- CoGeSi (F-43m): DFT (r2SCAN) width of the photon-energy interval showing hyperbolic behaviour 0.00 eV, C* (CIE L*C*h) 13, L* value 65.3, red–green coordinate a* 2, b* -13, minimum principal-axis plasma energy ħω_p,min 6.29 eV
- Zr6Ge2O (P4/mnc): DFT (r2SCAN) width of the photon-energy interval showing hyperbolic behaviour 0.00 eV, C* (CIE L*C*h) 5, L* value 76.4, red–green coordinate a* 4, b* 3, minimum principal-axis plasma energy ħω_p,min 2.35 eV
- HgPb$_{7}$ (Fm$\bar{3}$m): DFT (r2SCAN) width of the photon-energy interval showing hyperbolic behaviour 0.00 eV, C* (CIE L*C*h) 3, L* value 88, red–green coordinate a* 1, b* -3, minimum principal-axis plasma energy ħω_p,min 6.06 eV
- Cu$_{3}$AsSe$_{2}$S$_{2}$ (C2): DFT (r2SCAN) width of the photon-energy interval showing hyperbolic behaviour 0.00 eV, C* (CIE L*C*h) 5, L* value 63, red–green coordinate a* 1, b* -5, solar absorptivity of a planar surface 66 %
- Ni$_{2}$BiTe (P$\bar{6}$m2): r2SCAN+rVV10 width of the photon-energy interval showing hyperbolic behaviour 0.00 eV, C* (CIE L*C*h) 11, L* value 80, red–green coordinate a* 5, b* 10, minimum principal-axis plasma energy ħω_p,min 4.66 eV
- PbO$_{2}$ (Pnma): r2SCAN+rVV10 width of the photon-energy interval showing hyperbolic behaviour 0.00 eV, C* (CIE L*C*h) 1, L* value 54, red–green coordinate a* 0.00, b* 0.0, solar absorptivity of a planar surface 77 %
- AuCu3-type MgPd$_{3}$: DFT (r2SCAN) width of the photon-energy interval showing hyperbolic behaviour 0.00 eV, C* (CIE L*C*h) 1.5, L* value 81, red–green coordinate a* 0.00, b* -1, minimum principal-axis plasma energy ħω_p,min 6.10 eV
- LiMg$_{3}$Hg (Cmcm): DFT (r2SCAN) width of the photon-energy interval showing hyperbolic behaviour 0.00 eV, C* (CIE L*C*h) 2, L* value 88.4, red–green coordinate a* -1, b* -2, minimum principal-axis plasma energy ħω_p,min 5.38 eV
- Ti$_{3}$Re$_{2}$Cd (P4/mmm): DFT (r2SCAN) width of the photon-energy interval showing hyperbolic behaviour 0.00 eV, C* (CIE L*C*h) 5, L* value 80, red–green coordinate a* -1, b* 5, minimum principal-axis plasma energy ħω_p,min 3.13 eV
- Sc$_{5}$GeTe$_{4}$ (I4/m): r2SCAN+rVV10 width of the photon-energy interval showing hyperbolic behaviour 0.00 eV, C* (CIE L*C*h) 2, L* value 65.1, red–green coordinate a* -2, b* 1, minimum principal-axis plasma energy ħω_p,min 3.09 eV
- Co2VAl (Fm-3m): DFT (r2SCAN) width of the photon-energy interval showing hyperbolic behaviour 0.00 eV, C* (CIE L*C*h) 5, L* value 85, red–green coordinate a* -5, b* -1, minimum principal-axis plasma energy ħω_p,min 2.75 eV
- Sc$_{7}$Sn$_{3}$N$_{2}$ (I4/mmm): DFT (r2SCAN) width of the photon-energy interval showing hyperbolic behaviour 0.00 eV, C* (CIE L*C*h) 4, L* value 72.2, red–green coordinate a* 1, b* 4, minimum principal-axis plasma energy ħω_p,min 1.47 eV
- Ta$_{2}$Ni$_{9}$Cu (C2/m): DFT (r2SCAN) width of the photon-energy interval showing hyperbolic behaviour 0.00 eV, C* (CIE L*C*h) 4, L* value 79, red–green coordinate a* 2, b* 3, minimum principal-axis plasma energy ħω_p,min 3.22 eV
- Hf$_{2}$Ti$_{3}$C$_{4}$ (C2/m): DFT (r2SCAN) width of the photon-energy interval showing hyperbolic behaviour 0.00 eV, C* (CIE L*C*h) 1, L* value 72, red–green coordinate a* 0.00, b* -1, minimum principal-axis plasma energy ħω_p,min 2.47 eV
- BeB$_{2}$ (Cmcm): DFT (r2SCAN) width of the photon-energy interval showing hyperbolic behaviour 0.47 eV, C* (CIE L*C*h) 1, L* value 66, red–green coordinate a* 1, b* -0.4, minimum principal-axis plasma energy ħω_p,min 2.96 eV
- Ca2PrRh (Cmcm, no. 63): DFT (r2SCAN) width of the photon-energy interval showing hyperbolic behaviour 0.00 eV, C* (CIE L*C*h) 3, L* value 78, red–green coordinate a* 3, b* 0.0, minimum principal-axis plasma energy ħω_p,min 1.85 eV